Calculated properties

optB88-vdW run on Bi₂SSeTe (space group R3m, No. 160) finished: calculated band gap = 0.35 eV
LDA+U run on Cl₂CuO₂Pb₂ (space group I4/mmm, No. 139) finished: calculated band gap = 0.00 eV
PBE+U run on CdF2 (space group P42/mnm) finished: calculated band gap = 2.91 eV; vs experiment: CdF2 (cubic fluorite, Fm-3m): band gap 8.0 eV
PBEsol run on B₂GaIn₂P₅ (space group R3m, No. 160) finished: calculated band gap = 0.00 eV
B3PW91 run on cubic zinc telluride finished: calculated band gap = 2.54 eV; vs experiment: band gap 2.26 eV (cubic, 300 K)
PBEsol run on HfO₈Zr₃ (space group P-4m2, No. 115) finished: calculated band gap = 4.09 eV
PBE0@PBE run on Ga2AlP3 (space group I-4m2) finished: calculated band gap = 2.98 eV
PBE0 run on GaInPSb (space group R3m, No. 160), biaxially strained by +1.5% in the (0001) plane finished: calculated band gap = 1.25 eV